DFT results

WMo2Pt2 (space group I4mm) | EAM (force field) (remark: doubtful: it relaxed to a cell whose proportions differ from the given one's by over 8%; without LO-TO splitting) | highest Γ-point phonon frequency 210 cm^-1